{"compound": "Sc6AlFeO2", "space_group": "Fm-3m", "method": "PBEsol+SOC", "electronic density of states near the Fermi level (within about 0.4 eV) [states/eV per atom]": 0.906, "maximum site-projected spin moment [Bohr magnetons]": 2.592, "magnitude of the largest atomic orbital magnetic moment [Bohr magnetons]": 0.109}
{"compound": "Hg4Zn3Se2Te5", "space_group": "R3m", "system": "+1.6% biaxial strain parallel to (11-20)", "method": "Stillinger-Weber (force field)", "remark": "without LO-TO splitting", "top zone-centre optical mode [cm⁻¹]": 290}
{"compound": "Ag2Cu3Al2", "space_group": "C2/m", "method": "PET-MAD-S 1.6 (machine-learned potential)", "remark": "without LO-TO splitting", "top zone-centre optical mode [cm⁻¹]": 283}
{"compound": "MgAg2SnSe4", "space_group": "P-42m", "system": "+3% uniaxial strain parallel to [001]", "method": "DFT-HSE06", "computed minimum direct band gap [eV]": 0.982, "strain energy per atom [meV atom⁻¹]": 2.225, "axial stress under uniaxial loading (tensile positive) [GPa]": 0.894}